Computed values

Q: What does rev-vdW-DF2 give for N(CH3)2(ads) → CH3NCH2(ads) + H(ads) on Si-terminated Mo5Si3(110)?
A: The C-H distance in the transition state (breaking bond) is 1.42 Å, the magnitude of the transition state's imaginary frequency (rigid slab) is 922 cm-1, the net Bader charge on the adsorbate in the transition state is -1.03 e and the zero-point correction to the forward barrier is -0.16 eV.

Task: estimate the rev-vdW-DF2 result for the CH2NH* → CHNH* + H* step on a η2-CuAl(001) slab with Al/Cu termination, Miller indices referred to axes b < c < a.
Answer: C-H distance in the transition state (breaking bond) 1.69 Å, magnitude of the transition state's imaginary frequency (rigid slab) 622 cm-1, net Bader charge on the adsorbate in the transition state -1.57 e and zero-point correction to the forward barrier -0.16 eV

Q: What does rev-vdW-DF2 give for CH3CH2CH2CH2(ads) → CH3CH2CH2CH(ads) + H(ads) on Al-terminated Ni2Al3(10-11)?
A: The C-H distance in the transition state (breaking bond) is 1.69 Å, the magnitude of the transition state's imaginary frequency (rigid slab) is 1205 cm-1, the net Bader charge on the adsorbate in the transition state is -1.52 e and the zero-point correction to the forward barrier is -0.16 eV.

Task: estimate the rev-vdW-DF2 result for the reaction Ir(MeCp)(chd)* + O* → Ir(cyclo[C(CH2)CHCHCHCH])(chd)* + OH* on Ir(211) precovered with 7.7 O per nm² (1.82 nm² cell, chd: 1,3-cyclohexadiene) (remark: the barrier may be too low, as DFT didn't follow the whole path).
Answer: C-H distance in the transition state (breaking bond) 1.29 Å, H-O distance in the transition state (forming bond) 1.33 Å, magnitude of the transition state's imaginary frequency (rigid slab) 1082 cm-1, net Bader charge on the adsorbate in the transition state 0.26 e and zero-point correction to the forward barrier -0.08 eV

Q: What does rev-vdW-DF2 give for the reaction Rh(acac)(cod)* → Rh(cyclo[CCH2CH2CHCHCH2CH2CH])(acac)* + H* on Rh(211) precovered with 11.2 B per nm² (1.78 nm² cell, acac: acetylacetonate, cod: 1,5-cyclooctadiene)?
A: The C-H distance in the transition state (breaking bond) is 1.59 Å, the magnitude of the transition state's imaginary frequency (rigid slab) is 435 cm-1, the net Bader charge on the adsorbate in the transition state is -0.34 e and the zero-point correction to the forward barrier is -0.18 eV.

Q: What does rev-vdW-DF2 give for the reaction Co(Me-amd)2* → Co(CH3NC(CH3)NCH2)(Me-amd)* + H* on Co/Si-terminated CoSi(100) precovered with 3.8 I per nm² (1.56 nm² cell, Me-amd: N,N'-dimethylacetamidinate) (remark: the barrier may be far too high, as the path may not begin at the reactant's lowest pose; the search may have missed a lower arrangement of the layer)?
A: The C-H distance in the transition state (breaking bond) is 1.72 Å, the magnitude of the transition state's imaginary frequency (rigid slab) is 603 cm-1, the net Bader charge on the adsorbate in the transition state is -0.44 e and the zero-point correction to the forward barrier is -0.22 eV.

Q: What does rev-vdW-DF2 give for the elementary step CH4* → CH3* + H* on the Si-terminated (10-12) surface of NbSi2 at a preadsorbed Si coverage of 15.6 nm⁻² (surface cell area 1.53 nm²) (remark: the layer has a lower arrangement that the search missed; the layer is metastable)?
A: The C-H distance in the transition state (breaking bond) is 1.44 Å, the magnitude of the transition state's imaginary frequency (rigid slab) is 1266 cm-1, the net Bader charge on the adsorbate in the transition state is -0.31 e and the zero-point correction to the forward barrier is -0.15 eV.

Q: What does rev-vdW-DF2 give for C2H2* → CHC* + H* on the Al-terminated D0₂₃ ZrAl3(110) surface?
A: The C-H distance in the transition state (breaking bond) is 1.92 Å, the magnitude of the transition state's imaginary frequency (rigid slab) is 767 cm-1, the net Bader charge on the adsorbate in the transition state is -2.62 e and the zero-point correction to the forward barrier is -0.20 eV.